Simulation summary

Nb (space group Im-3m), H-N pair (interstitial H and interstitial N), 108-site supercell / RPBE on rescaled r2SCAN geometries (remark: not checked against measurements; the interaction reaches far, so further shells and periodic images may matter) / maximum binding energy among the configurations examined (attraction positive) 0.074 eV